We ran r2SCAN on the point defect Mg_Si in 4H-SiC (P63mc, #186) (4H structure, k site of the Si sublattice, defect charge -2) and found that its on-site force constant of Mg (softest direction) is 13.4 eV/Å², its on-site force constant of Mg (intermediate direction) is 15.1 eV/Å² and its on-site force constant of Mg (stiffest direction) is 15.1 eV/Å².

When the aqueous cleavage of the Si-Si bond of SiH(GeH3)2-SiH3 (a cluster model of SiGe) by F⁻ (3 further explicit waters, etchant at 1 mol/L, associative path) is calculated with ωB97M-V/C-PCM//B3LYP-D4 (remark: this method missed its lab check; no saddle was found, so a constrained structure stands in for it), the Gibbs energy of the second transition state relative to the separated reactants (Si-Si breaks, 25 °C) is 99.4 kJ/mol.

When the point defect C_O in β-Ga2O3 (C2/m, #12) (on O bonded to 4 Ga at 2.01 Å on average, magnetization 1 μB per cell at charge -1 and 0 μB per cell at charge -2, not the lowest-energy form at charge -1) is calculated with r2SCAN (remark: such barriers missed their lab check, and real ones can be far lower), the classical capture barrier from the configuration-coordinate curves (electron capture at charge -1) is 0.06 eV and the Marcus capture barrier (electron capture at charge -1) is 0.05 eV.

When one impact of a neutral 6.8 eV Xe atom on adsorbate-free Pt(111) (angle to normal: 45°, impact parameters: 1.40 Å and 1.12 Å (two top-layer Pt atoms), slab temperature: 0 K, depth origin: topmost host atom, positive downward) is calculated with r2SCAN molecular dynamics (remark: one trajectory, not a mean), the gain in potential energy (at 400.8 fs) is 0.84 eV.

We ran a mean-field microkinetic model on optB88-vdW//rev-vdW-DF2 (worse than guessing on published processes) on the Rh(acac)(cod)/N2O thermal ALD process for Rh on Rh(111) (doses: 10 Pa for 2 s then 100 Pa for 10 s, with 5 s purges, acac: acetylacetonate, cod: 1,5-cyclooctadiene) (remark: this model missed its lab check; the model has no sink for the precursor's carbon, so any that stays limits growth; self-limited growth, with solid C favoured) and found that its net Rh growth per cycle (200 °C) is 0.72 atoms/nm².

We ran r2SCAN on V_O with added Cl near the a-SiO2/a-InGaZnO4 interface (model 2) (in the amorphous InGaZnO4, 0.5 Å away from interface 1) (remark: one site in one model; shallow levels aren't counted; includes a wider rearrangement of the stack) and found that its stable charge across the gap of amorphous InGaZnO4 is 1 e.

When the gas-phase dissociation ZnH(OiPr)⁺ → ZnH + OiPr⁺ (rearranged) is calculated with ωB97M-V//ωB97X-D3(BJ) (remark: not checked against measurements; unsure, as CCSD(T) disagrees), the dissociation energy at 0 K is 0.33 eV.

When Cr(CO)6 adsorbed on bare RuAl(110) (coverage 1.00 per nm², reacted: split into CrC5O5 (on Al and Ru) and CO (on Al and Ru), 2 Cr-C bonds opened and 1 Cr-O bond formed) is calculated with r2SCAN+rVV10 (remark: this method missed its lab check; other products may be lower), the reactive adsorption energy from the gas (negative if exothermic) is -4.45 eV.

We ran transition-state theory on HSE06-D3(BJ)//r2SCAN+rVV10 (no better than guessing on published processes) on the initial uptake of MoOF4 with no inhibitor on wurtzite CoO(0001) with 5.7 bridging OH per nm² (a model of cobalt's native oxide) versus amorphous SiO2 with 4.1 OH per nm² (at 10 Pa precursor) (remark: r2SCAN+rVV10 missed its lab check on sticking probabilities; first steps on ideal surfaces, not a film's selectivity; one patch of a glass that a learned potential made; the limits are for a further step that takes 1 s or no time; the slab has a lower form; this approach missed its lab check on selectivity; uptake on oxidised Co may be too high) and found that its lower limit of log10 of the uptake rate on oxidised Co over that on SiO2 (550 °C) is -0.8 and its upper limit of log10 of the uptake rate on oxidised Co over that on SiO2 (550 °C) is 1.6.

We ran ωB97M-V/SMD//B3LYP-D4 on In–Sb hydrolysis (cluster: InCl2(H2O)-SbH2, model for: InSb, reagent and solvent: water) (microsolvated by 3 additional waters, hydrolysis in pure water) (remark: this method missed its lab check; the metal has fewer neighbors than in many solids, so may react far more easily than its film; the metal may hold too few waters; ωB97M-V's barriers on metals are below measured ones) and found that its gas-phase electronic part of the Gibbs energy barrier at 25 °C is 68.9 kJ/mol, its continuum solvation part of the Gibbs energy barrier at 25 °C is 14.2 kJ/mol, its zero-point part of the Gibbs energy barrier at 25 °C is -7.4 kJ/mol, its thermal enthalpy part of the Gibbs energy barrier at 25 °C is -2.0 kJ/mol and its entropic (-TΔS) part of the Gibbs energy barrier at 25 °C is 49.5 kJ/mol.

We ran PBEsol on stage-1 LiC6 (cell and coordinates from the r²SCAN meta-GGA) and found that its ballistic conductance per area (across the (0001) plane) is 0.321 ×10¹⁵ S/m², its ballistic conductance per area (across the (10-10) plane) is 0.710 ×10¹⁵ S/m², its ballistic conductance per area (across the (11-20) plane) is 0.705 ×10¹⁵ S/m² and its ballistic conductance per area (across the (10-11) plane) is 0.544 ×10¹⁵ S/m².

When the initial uptake of (1-ethyl-1,4-cyclohexadiene)(ethylbenzene)ruthenium after the inhibitor aniline (100 Pa; a layer with a one-molecule gap in each cell wherever it stays) on bare Ru(0001) against SiOCH (modelled by methylated amorphous SiO2 with 2.8 Si-CH3 and 1.4 OH per nm²) (at 10 Pa precursor) is calculated with transition-state theory on optB88-vdW//r2SCAN+rVV10 (no better than guessing on published processes) (remark: r2SCAN+rVV10 missed its lab check on sticking probabilities; first steps on ideal surfaces, not a film's selectivity; one patch of a glass that a learned potential made; the limits are for a further step that takes 1 s or no time; the slab may have a lower form; this approach missed its lab check on selectivity; uptake on Ru(0001) may be too high; uptake on SiOCH is rough), the lower limit of log10 of the uptake rate on Ru(0001) over that on SiOCH (150 °C) is 8.7, the lower limit of log10 of the uptake rate on Ru(0001) over that on SiOCH (250 °C) is 8.3, the lower limit of log10 of the uptake rate on Ru(0001) over that on SiOCH (350 °C) is 7.9, the upper limit of log10 of the uptake rate on Ru(0001) over that on SiOCH (150 °C) is 10.7, the upper limit of log10 of the uptake rate on Ru(0001) over that on SiOCH (250 °C) is 12.4 and the upper limit of log10 of the uptake rate on Ru(0001) over that on SiOCH (350 °C) is 12.8.